Computed values

compound; case; functional; remark; result
GaEt3 adsorbed on bare TiN(100); coverage 0.86 per nm², intact; rev-vdW-DF2; -; shortest bond from adsorbate Ga to surface N 2.16 Å
GaMe3 adsorbed on bare cubic TaN(100), distorted; coverage 0.65 per nm², intact; vdW-DF2; "the thin slab distorts; the surface is metastable, as it has a lower form"; shortest bond from adsorbate Ga to surface N 2.20 Å
GaMe3 adsorbed on bare β-Si3N4(0001); coverage 0.67 per nm², reacted: split into Ga (on N) and 3 × CH3 (on Si), 3 Ga-C bonds opened; r²SCAN+rVV10; the surface is metastable, as it has a lower form; "shortest bond from adsorbate Ga to surface N 1.93 Å; shortest bond from adsorbate C to surface Si 1.86 Å"